DFT results

compound, method, remark, thermochemical threshold energy at 0 K [eV]
the gas-phase dissociative ionization e⁻ + WH2F → WHF + H⁺ + 2 e⁻, ωB97M-V//ωB97X-D3(BJ), not checked against measurements, 16.52
gas-phase ion-pair formation e⁻ + BF3(NHMe2) → BF2(NHMe2)⁺ + F⁻ + e⁻, r2SCAN-D4//ωB97X-D3(BJ), not checked against measurements, 9.00